Calculated properties

formula  space group  case  theory  elastic Debye temperature [K]
ScInAlN3  P-3m1  P-3m1 configuration, 17% heteroatomic pairs  PET-OMAD-S (machine-learned potential)  701.1
BaSrZr2O6  Pmm2  -  GGA-PBE  498.7